Simulation summary

Calculations on BaZnMoF7 in P21/c, no. 14 with r2SCAN yield a shear modulus of 21 GPa and a Young's modulus of 57 GPa.
In the lab, YS2 (phase not stated) shows a density of 4.35 g/cm³ (x-ray). Calculations on YS2 (yttrium disulfide) in P21/c, no. 14 with HSE06 yield a computed least direct gap of 1.97 eV, a computed band gap with spin-orbit coupling of 1.11 eV, a density of 4.23 g/cm³ and an energy above competing phases of 34 meV/atom.
With r2SCAN, we obtain for TbGa3(BO3)4 (terbium gallium borate) in R32, no. 155 a density of 5.22 g/cm³ and an energy above competing phases of 7 meV/atom.
With r2SCAN, we obtain for YNiAl4 in Cmcm a resistivity at 300 K of 18.0 μΩ cm.
With r²SCAN, from the Fermi surface, we obtain for Ru (ruthenium metal) a mean plasma frequency of 8.99 eV.
Calculations on α-beryllia with a model fitted to full electron-phonon transport (PBEsol, on bands fitted to HSE06's) yield a best power factor with electrons, as a mean over directions, by a model fitted to full matrix elements of 28 μW/(cm K²).
With r2SCAN, we obtain for Ga3O3N in R-3m, no. 166 a volume of 10.3 Å³ per atom.
Calculations on Sc4Mg3Fe in P4/mmm with r2SCAN yield a formation energy of -0.03 eV per atom.
Calculations on Mg6Pd in Cmcm, no. 63 with r2SCAN yield a net magnetic moment of 0.00 μB per atom.
With Eliashberg theory (on r²SCAN's linear response, with PBEsol's spin-orbit correction), we obtain for Hf3ZnO in Cmcm, no. 63 a coherence length without defects in r2SCAN, with any correction for spin-orbit coupling of 365 nm, a product of λ and the phonons' mean square energy in r2SCAN, with any correction for spin-orbit coupling of 202 meV² and a logarithmic mean energy of the phonons that couple in r2SCAN, with any correction for spin-orbit coupling of 14.3 meV.
With r2SCAN, we obtain for SrAg6Sn2 in P4/mmm, no. 123 a volume of 22.1 Å³ per atom.
Calculations on Sr2MnTiO5 in Ima2, no. 46 with r²SCAN+U (remark: without LO-TO splitting) yield a highest zone-center phonon frequency of 777 cm⁻¹.
Calculations on ScHf in Pmma, no. 51 with r2SCAN yield a volume of 23.2 Å³ per atom.
Calculations on α-NaVO3 in C2/c with r2SCAN yield a lattice thermal conductivity in its best direction at 300 K by the Boltzmann equation in r2SCAN of 2.65 W/(m K).
Calculations on Ta2Fe3Ga in P63/mmc, no. 194 with r2SCAN yield a shear modulus of 106 GPa and a Young's modulus of 267 GPa.
With HSE06, we obtain for AgMg2GaTe4 in I-42m, no. 121 a computed least direct gap of 2.18 eV.